Simulation summary

| formula | symmetry | system | theory | calculated energy band gap [eV] |
|---|---|---|---|---|
| Co2PtSi2 | - | (100) film, about 13 Å thick (on the ordered crystal's own axes), with Ir for the outermost Co | DFT (r2SCAN) | 0.0 |
| Ba₂Pt₃Zn₆ | P6̄2m, hexagonal | - | DFT (r2SCAN) | 0.0 |
| HfZr₃S₆ (010) surface | C2/m, monoclinic | 10.7 Å film | DFT (PBEsol) | 0.0 |
| Ca₂MgAg₃ (101̄0) surface | P3̄m1, trigonal | 8.7 Å film | hybrid DFT (HSE06) | 0.0 |
| Ti₂Nb₄Ni₉ | Cm, monoclinic | - | optB86b-vdW | 0.0 |
| Co₂Hf₃Ge₄ | C2/m, monoclinic | - | hybrid DFT (HSE06) | 0.0 |
| Mg₂Ti₄CN (112̄0) surface | P3̄m1, trigonal | 4.6 Å film | hybrid DFT (HSE06) | 0.0 |
| La₂NiGaSi₂ (100) surface | Imm2, orthorhombic | 6.2 Å film | HSE03 | 0.0 |
| ScTi2N2 | Immm | (010) surface, 4.1 Å film | DFT (LDA) | 0.0 |
| K₂Sb₂SSe₃ | P1, triclinic | - | hybrid DFT (HSE06) | 2.0 |
| InAl₂P₃ | Cc, monoclinic | - | DFT (PBEsol) | 1.5 |
| LaAuZn₂ | Cmcm, orthorhombic | - | BLYP | 0.0 |